DFT results

| Crystal | Symmetry | System | Functional | Result | experimental value |
|---|---|---|---|---|---|
| rhombohedral Si2CGe | R3m | - | DFT (r2SCAN) | a-axis length 3.455 Å; unit cell dimension c 17.65 Å | - |
| rhombohedral InGaPAs | R3m | with -0.75% equibiaxial strain parallel to (0001) in the ordered crystal's frame | DFT (PBE) | a-axis length 4.110 Å; unit cell dimension c 20.37 Å | - |
| MgZnO2 | P-4m2 | Au substituting for Mg, 12.5% Au | DFT (PBE) | a-axis length 3.287 Å; unit cell dimension c 4.635 Å; average distance from the dopant site to its 4 nearest neighbors 2.275 Å; relative variation of the volume per atom 2.012 % | - |
| orthorhombic TaNb2P3 | Fdd2 | - | DFT (r2SCAN) | a-axis length 4.713 Å; unit cell dimension b 14.14 Å; unit cell dimension c 11.43 Å | - |
| orthorhombic Pt2GeSi | Pmn21 | - | DFT (PBEsol) | a-axis length 3.638 Å; unit cell dimension b 5.707 Å; unit cell dimension c 5.993 Å; density ρ 13.10 g cm⁻³; ⟨dNN⟩ 2.460 Å; smallest interatomic separation 2.424 Å | - |
| tetragonal Cu4TiP2As2 | P4/mmm | - | DFT (PBEsol) | a-axis length 3.509 Å; unit cell dimension c 11.61 Å | - |
| tetragonal Zr2FeB2 | P4/mbm | C(B) center, doped with 25% carbon | DFT (PBE) | a-axis length 6.051 Å; unit cell dimension c 3.408 Å; avg. dopant–NN distance 1.675 Å; relative variation of the volume per atom -1.738 % | - |
| cubic AlGa3N4 | P-43m | Mg(Al) center, substitution level 1/4 | DFT (r2SCAN) | a-axis length 4.491 Å; average distance from the dopant site to its 4 nearest neighbors 2.038 Å; relative variation of the volume per atom 1.335 % | - |
| rhombohedral manganese monoxide | R-3m | biaxially strained by +4.5% in the (0001) plane | DFT (PBE) | a-axis length 3.327 Å; unit cell dimension c 7.107 Å | unstrained MnO (NaCl type, rhombohedrally distorted, R-3m): a = 4.45 Å |
| SrInCdSb2 | P3m1 | - | DFT (PBEsol) | a-axis length 4.951 Å; unit cell dimension c 7.246 Å; density ρ 6.027 g cm⁻³; ⟨dNN⟩ 3.005 Å; average distance between Sr and its 12 nearest neighbours 3.597 Å | - |
| CdBiGaS4 | C2 | - | DFT (PBEsol) | a-axis length 7.781 Å; unit cell dimension b 11.70 Å; unit cell dimension c 5.502 Å; density ρ 4.870 g cm⁻³; ⟨dNN⟩ 2.399 Å; average distance between Bi and its 4 nearest neighbours 2.706 Å | - |
| rhombohedral bismuth antimonide | R3m | - | DFT (PBEsol) | a-axis length 4.434 Å; unit cell dimension c 11.37 Å; density ρ 8.508 g cm⁻³; ⟨dNN⟩ 3.004 Å; smallest interatomic separation 3.004 Å | BiSb (R-3m): density = 8.392 g/cm³ (284.15 K, specific gravity of Bi-Sb alloy) |